Mo0.75W0.25S2/HfSe2 vdW heterojunction | r2SCAN+rVV10 | areal binding energy 15.6 meV/Å² | vertical distance between the layers 3.43 Å | interfacial dipole step ΔV 0.00517 eV
PtTe2/HfSe2 vdW heterojunction | r2SCAN+rVV10 (remark: unreliable, as it has next to no gap) | areal binding energy 14.5 meV/Å² | vertical distance between the layers 3.57 Å | interfacial dipole step ΔV -0.150 eV
Cu2WS4 on In2Se3-tet | r2SCAN+rVV10 | areal binding energy 11.5 meV/Å² | vertical distance between the layers 3.33 Å | interfacial dipole step ΔV 0.0382 eV
HfNBr/WSi2N4 vdW heterojunction | r2SCAN+rVV10 | areal binding energy 18.4 meV/Å² | vertical distance between the layers 3.37 Å | interfacial dipole step ΔV 0.0186 eV
WSTe/WSeS vdW heterojunction | r2SCAN+rVV10 | areal binding energy 18.3 meV/Å² | vertical distance between the layers 3.65 Å | interfacial dipole step ΔV -0.121 eV
Mg(OH)2/SnSe2 vdW heterojunction | r2SCAN+rVV10 (remark: unreliable, as it has next to no gap) | areal binding energy 12.7 meV/Å² | vertical distance between the layers 2.48 Å | interfacial dipole step ΔV -0.511 eV
Ca(OH)2/HgI2 vdW heterojunction | r2SCAN+rVV10 | areal binding energy 8.83 meV/Å² | vertical distance between the layers 2.51 Å | interfacial dipole step ΔV -0.115 eV
PtSeS/PtS2 vdW heterojunction | r2SCAN+rVV10 | areal binding energy 14.9 meV/Å² | vertical distance between the layers 3.30 Å | interfacial dipole step ΔV 0.0261 eV
Mo0.25W0.75Se2/MoSSe vdW heterojunction | r2SCAN+rVV10 | areal binding energy 17.5 meV/Å² | vertical distance between the layers 3.54 Å | interfacial dipole step ΔV 0.00800 eV
antimonene/ZrSe2 vdW heterojunction | r2SCAN+rVV10 (remark: unreliable, as it has next to no gap) | areal binding energy 13.1 meV/Å² | vertical distance between the layers 3.56 Å | interfacial dipole step ΔV -0.305 eV
WSSe on HfSeS | r2SCAN+rVV10 | areal binding energy 15.7 meV/Å² | vertical distance between the layers 3.50 Å | interfacial dipole step ΔV -0.0519 eV
PtSe2 on In2Se3-oct | r2SCAN+rVV10 | areal binding energy 14.0 meV/Å² | vertical distance between the layers 3.44 Å | interfacial dipole step ΔV -0.0949 eV
InOCl on PtSSe | r2SCAN+rVV10 | areal binding energy 10.4 meV/Å² | vertical distance between the layers 3.42 Å | interfacial dipole step ΔV -0.0252 eV
SnO/Mo0.75W0.25Se2 vdW heterojunction | r2SCAN+rVV10 | areal binding energy 13.3 meV/Å² | vertical distance between the layers 3.82 Å | interfacial dipole step ΔV -0.0925 eV
MoTeSe/MoSe2 vdW heterojunction | r2SCAN+rVV10 | areal binding energy 17.4 meV/Å² | vertical distance between the layers 3.52 Å | interfacial dipole step ΔV 0.0338 eV
MoO3/BiOI vdW heterojunction | r2SCAN+rVV10 (remark: unreliable, as it has next to no gap) | areal binding energy 8.26 meV/Å² | vertical distance between the layers 3.18 Å | interfacial dipole step ΔV 0.513 eV
PtSTe/Mo0.5W0.5S2 vdW heterojunction | r2SCAN+rVV10 | areal binding energy 16.2 meV/Å² | vertical distance between the layers 3.65 Å | interfacial dipole step ΔV -0.112 eV
HfSe3 on PtS2 | r2SCAN+rVV10 | areal binding energy 16.1 meV/Å² | vertical distance between the layers 3.42 Å | interfacial dipole step ΔV -0.135 eV
YOI/HfSSe vdW heterojunction | r2SCAN+rVV10 | areal binding energy 12.0 meV/Å² | vertical distance between the layers 3.65 Å | interfacial dipole step ΔV -0.0945 eV
BN/WTeS vdW heterojunction | r2SCAN+rVV10 | areal binding energy 17.4 meV/Å² | vertical distance between the layers 3.40 Å | interfacial dipole step ΔV -0.146 eV
ZrSeS/BiTeI vdW heterojunction | r2SCAN+rVV10 | areal binding energy 11.6 meV/Å² | vertical distance between the layers 3.52 Å | interfacial dipole step ΔV 0.0709 eV
WTeS/ZrS2 vdW heterojunction | r2SCAN+rVV10 | areal binding energy 15.6 meV/Å² | vertical distance between the layers 3.33 Å | interfacial dipole step ΔV -0.0482 eV
BiOCl/MoSSe vdW heterojunction | r2SCAN+rVV10 | areal binding energy 13.9 meV/Å² | vertical distance between the layers 3.43 Å | interfacial dipole step ΔV -0.101 eV
CH on GaGeTe | r2SCAN+rVV10 | areal binding energy 12.2 meV/Å² | vertical distance between the layers 3.04 Å | interfacial dipole step ΔV -0.0619 eV